Calculated properties

Q: What does DFT-r2SCAN give for the (1 0 0) face of strontium gallate (SrGa<sub>2</sub>O<sub>4</sub>) (Pnma, #62)?
A: The ionization potential is 3.50 eV.

Task: estimate the DFT-HSE06 result for CaAlSiH (P3m1, #156).
Answer: calculated bandgap 0.86 eV

Q: What does AMSET without the carriers' screening of phonons (r2SCAN's bands fitted to HSE06's, with spin-orbit coupling) give for BaCu2Te2 (Pnma)?
A: The relative contribution of polar optical phonons to electron scattering in the pure crystal at 600 K is 98 %, the n-type power factor anisotropy at 600 K (AMSET, best-axis peak over worst-axis value at the same doping) is 7.5, the (S²σ)_max along the best-performing axis (n-type, T = 600 K, AMSET) is 20.4 μW/(cm K²), the electron conductivity σ<sub>n</sub> at 600 K (10¹⁹ electrons/cm³, AMSET) is 35 S/cm and the electron drift mobility μ computed using AMSET at a carrier density of 10¹⁹ cm⁻³ and 600 K is 22 cm²/(V s).

Task: estimate the DFT-r2SCAN result for EuGd<sub>3</sub>S<sub>4</sub> (Pmmm, #47).
Answer: bulk elastic modulus 84 GPa

Q: What does DFT-r2SCAN give for CsNdHgSe3 (Cmcm)?
A: The lattice thermal conductivity κ<sub>a</sub> at 300 K from r2SCAN BTE calculations is 1.07 W/(m·K), the BTE-calculated b-direction phonon thermal conductivity κ<sub>ph</sub> at 300 K in r2SCAN is 0.31 W/(m·K), the κ<sub>L</sub> along c at 300 K (r2SCAN-BTE) is 0.75 W/(m·K), the Λ at κ<sub>cum</sub>/κ<sub>L</sub> = 0.5 (r2SCAN phonon BTE, 300 K) is 7.8 nm, the isotopically pure average lattice thermal conductivity at 300 K (r2SCAN, BTE) is 0.72 W/(m·K) and the relative weight of four-phonon processes in the scattering of heat-conducting phonons at 300 K (r2SCAN Boltzmann transport) is 18.4 %.

Q: What does DFT-r2SCAN give for the (1 0 0) face of Y<sub>3</sub>SnC (Pm-3m, #221)?
A: The surface energy is 1.06 J/m^2.

Task: estimate the r2SCAN0, of the electrons alone, at long wavelengths result for MgGaF<sub>5</sub> (C222<sub>1</sub>, #20).
Answer: linear birefringence 0.018 and refr. index 1.426

Q: What does r2SCANh give for AgHg<sub>2</sub>BSe<sub>4</sub> (I-4, #82)?
A: The calculated bandgap is 0.62 eV.